Calculated properties

Fe<sub>2</sub>PtPd (space group P4/mmm) by PBEsol+SOC -> magnetic moment per atom 1.60 μ_B/atom